1. α-cristobalite SiO2(101) at a hydroxyl coverage of 4.9 nm⁻² (one OH per silanol Si), reaction O-AlMeCl* + H2O2 → O-AlCl(OOH)* + CH4 (co-reactant's ligand exchange; following O-H* + AlMe2Cl → O-AlMeCl* + CH4; the grafted Al is bonded to one O and one OH of the surface), 1.63 nm² cell: transition-state theory on HSE06-D3(BJ)//r2SCAN+rVV10 with a CCSD(T) cluster correction (remark: r2SCAN+rVV10 missed its lab check on barriers) log10 of the rate of crossing the barrier in s⁻¹ (from the gas at 1 Torr, per free site, 100 °C) -4.4, log10 of the rate of crossing the barrier in s⁻¹ (from the gas at 1 Torr, per free site, 200 °C) -3.3, log10 of the rate of crossing the barrier in s⁻¹ (from the gas at 1 Torr, per free site, 300 °C) -2.6, log10 of the rate of crossing the barrier in s⁻¹ (from the gas at 1 Torr, per free site, 400 °C) -2.1, log10 of the rate constant of crossing the barrier in s⁻¹ (from the adsorbed state, 100 °C) -3.2, log10 of the rate constant of crossing the barrier in s⁻¹ (from the adsorbed state, 200 °C) 0.0
2. monoclinic HfO2 (space group P21/c), Lu on Hf's site next to Y on Hf's site, in its lowest form at each charge: DFT (r2SCAN) (remark: not checked against measurements) relaxation volume (charge 0) 12.2 Å³, slope of the formation energy with tensile biaxial strain in the (001) plane (charge 0) -263 meV/%, slope of the formation energy with tensile strain under uniaxial stress along [100] (charge 0) -122 meV/%
3. carborundum (SiC) (space group F-43m, cubic), oxygen replacing carbon at the intrinsic stacking fault on the (111) plane, charge 0, relative to its site in the bulk: HSE06 on r2SCAN geometries (VASP) (remark: not checked against measurements; the charge may not stay on the guest; a lower structure may be missing) site energy (0.3 Å from the fault's middle towards the anion face, in hexagonal stacking) 0.550 eV, site energy (2.2 Å from the fault's middle towards the cation face, in hexagonal stacking) 0.503 eV, site energy (4.7 Å from the fault's middle towards the cation face, in cubic stacking) 0.177 eV
4. H interstitial near the Al2O3–Si(001) interface, 0.1 Å into the Si from interface 1, the upper (001) face of Si against Al2O3, bonded to 1 O at charge +1, bonded to 1 Si at charge -1: HISS (remark: one site in one model; shallow levels aren't counted) stable charge with the Fermi level at the VBM of Si 1 e, stable charge with the Fermi level at the CBM of Si -1 e
5. bare Ir(111), C atom (bonded to H, 2 C and Co; C-C 1.50 to 1.51 Å, C-Co 2.02 Å) of intact adsorbed CoCp2, coverage 0.98 per nm²: r2SCAN ΔSCF on r2SCAN+rVV10 geometries (remark: its lab check passed, but had no case like this; partly dissociated, with a bond stretched by over 18%; may be in another magnetic state) core-level C 1s binding energy (from the Fermi level, calibrated to one measured line) 283.31 eV
6. Ni_2/β-Si3N4(10-10), NH2 density 4.5 nm⁻², NH density 4.5 nm⁻², lowest heaped or upright form: r2SCAN+rVV10 (remark: may include a change of the surface itself; an atom lies within the surface) shortest Ni-Ni distance within the cluster 2.20 Å, shortest distance to a surface N atom 2.02 Å, net Bader charge on the cluster -0.05 e, net Hirshfeld spin moment on the cluster 1.9 μB, adhesion energy against the free cluster frozen in this shape (positive if bound) 2.62 eV
7. lanthanum-doped Hf0.25Zr0.75O2 in the polar Pca2_1 phase, La on 6.25% of cation sites with compensating V_O on 1.56% of O sites, stress-free, one quasi-random Zr23Hf7La2O63 cell, single domain, axis 1 the long one and 3 along the polarization as counted from fluorite: DFT-PBEsol (remark: not checked against measurements) piezoelectric constant e33 -1.53 C/m², piezoelectric constant e31 -1.52 C/m², piezoelectric constant e32 -1.73 C/m², piezoelectric constant e15 -0.29 C/m², piezoelectric constant e24 0.68 C/m²
8. substrate-free ZrO2 film with a thickness of 8 cation layers, cut parallel to the (011) plane of the polar Pca21 crystal, polar axis c, with 1 HF taken up on each face per 38 Å² cell: r2SCAN+rVV10 (remark: not checked against measurements; includes the effect of the field from its faces' net charge; the bare film is only metastable; it may have no barrier to the lower form; only metastable) energy change from the bare film (per HF taken up, negative if favorable) -2.561 eV
9. TiSi (space group Pnma), dissolved Pd, rich limits set by the pure elements or spontaneous vacancies, ignoring other compounds: optB86b-vdW on r2SCAN geometries (remark: not checked against measurements) equilibrium activation energy of diffusion as an interstitial, from its most stable site (Ti-rich) 4.94 eV, equilibrium activation energy of diffusion as an interstitial, from its most stable site (Si-rich) 4.24 eV
10. H-passivated Si(100)-2×1 (one H on every dimer atom) after H-to-I exchange at an areal density of 1.7 nm⁻², recoil ejection of SiI from the surface, kick along the outward normal to the group SiI as a whole, which has 3 Si-Si bonds to the surface and whose Si lies 2.28 Å below the highest atom, 1.18 nm² cell at 0 K: DFT (r2SCAN) (remark: Bader's method divides the host's own bonds unreliably) Bader charge of the kicked Si (before the kick) 0.34 e, mean Bader charge of the Si bonded to it (before the kick) 0.25 e
11. a free-standing (-111) film of 6 cation layers cut from monoclinic (P21/c) HfO2, with 2 H2O taken up on each face, doped with 2 Al for Hf and 1 O vacancy per 44 Å² cell, dopants in the outermost cation layer: one-shot HSE06 on r2SCAN+rVV10 orbitals and geometries (remark: not checked against measurements; includes a lasting rearrangement of the host; sensitive to the arrangement of H; the k-mesh can miss a band edge) ionisation energy (face near the dopants) 6.45 eV, ionisation energy (far face) 7.27 eV, electron affinity (face near the dopants) 0.80 eV, electron affinity (far face) 1.62 eV, theoretical band gap (counting any surface states) 5.65 eV
12. ZrB2 (space group P6/mmm), Ta on Zr's site, rich limits set by the pure elements or spontaneous vacancies, ignoring other compounds: RPBE on r2SCAN geometries (remark: not checked against measurements; may not be converged with the cell's size) solution energy (Zr-rich, Ta from bulk Ta) 0.90 eV, solution energy (B-rich, Ta from bulk Ta) -2.09 eV
13. In at the bcc Mo Σ3(110) twist grain boundary, substituting on the most compressed Mo site, one solute atom per 0.84 nm²: DFT (r2SCAN) (remark: this method missed its lab check) segregation energy from a substitutional site in bulk Mo (negative if bound) 0.15 eV
14. reaction Si2H6* → 2 SiH3* on Ru/Si-terminated CsCl-type RuSi(110) precovered with 2.1 tmm per nm², 0.97 nm² cell, tmm: trimethylenemethane: rev-vdW-DF2 (remark: this method missed its lab check on clean surfaces' barriers) reverse activation barrier from the separately adsorbed products 1.28 eV, energy of the transition state relative to the gas-phase reactant -1.80 eV, energy of the transition state less that on the clean surface, both relative to the gas 0.10 eV
15. clean wurtzite ZnO(10-10), Zr atom (in C6H18N3Zr; bonded to 3 N, and to 2 O of the surface) of the adsorbed product of the step Zr(NMe2)4 → Zr(NMe2)3* + NMe2*, coverage 0.75 per nm²: HSE06 ΔSCF on r2SCAN+rVV10 geometries (remark: its lab check passed, but had no case like this; its calibration, in a metal, may not carry over; the product may have lower forms; less sure for a transition metal in a compound) core-level Zr 3d5/2 binding energy (from the vacuum level of the adsorbate-free surface, calibrated to one measured line) 186.63 eV
16. bare anatase TiO2(101), C atom (bonded to O and Co; one of 2 alike) of intact adsorbed CoCp(CO)2, coverage 0.86 per nm²: r2SCAN on r2SCAN+rVV10 geometries Bader charge of C (ground state) 0.99 e, range of the initial-state C 1s shifts over the like atoms (highest less lowest) 0.24 eV
17. splitting of surface-bound AlH(CH3)2 into surface-bound Al(CH3)2 and H on the Al/Ni-terminated (110) face of NiAl already carrying 22.4 adsorbed nickel atoms per square nanometer, 0.94 nm² cell: RPBE//rev-vdW-DF2 (remark: an adsorbed state may be short-lived) reverse activation barrier from the separately adsorbed products 0.32 eV
18. a-InGaO (In:Ga = 1:2), O atom (neighbours Ga at 1.81 Å (which has 4 O), In at 2.05 Å (5 O), In at 2.22 Å (7 O)), defect-free, quenched sample 6, 1 eV broadening, energy scale calibrated to ZnO's measured peak: r2SCAN with half a core hole (remark: not checked against measurements; a learned potential made the glass) peak cross-section of the O K-edge absorption (1st of 4 peaks) 0.98 Mb, peak cross-section of the O K-edge absorption (2nd of 4 peaks) 0.80 Mb, peak cross-section of the O K-edge absorption (3rd of 4 peaks) 0.91 Mb, peak cross-section of the O K-edge absorption (4th of 4 peaks) 0.42 Mb
19. (NH2 + H)/AlN(10-10) at full coverage (one NH2 atop each surface Al, one H atop each surface N), band of the Al-N stretch of NH2 bonded to Al (4 modes per cell) at the reacting site after the step N-H* + N-Hf(NH2)3* → (N)2Hf(NH2)2* + NH3 (earlier: HfCl4 binds at N-H and loses Cl as HCl, then NH3 replaces the grafted group's Cl with NH2, releasing HCl (three times)), 0.9 nm² cell: DFT-PBEsol (remark: not checked against measurements; the product may have lower forms) infrared intensity (per cell, field normal to the surface) 53 km/mol
20. reaction Ru(Me-amd)2(CO)2* → Ru(Me-amd)(CO)2* + Me-amd* on Ru(10-15) precovered with 23.6 B per nm², 1.69 nm² cell, Me-amd: N,N'-dimethylacetamidinate: optB88-vdW//rev-vdW-DF2 (remark: the same calculation in rev-vdW-DF2 missed its lab check on clean surfaces' barriers; the search may have missed a lower arrangement of the layer; the barrier may be too low, as DFT didn't follow the whole path; it binds differently on the clean surface; the clean surface's cell may differ in width) energy of the transition state less that on the clean surface, both relative to the gas 3.15 eV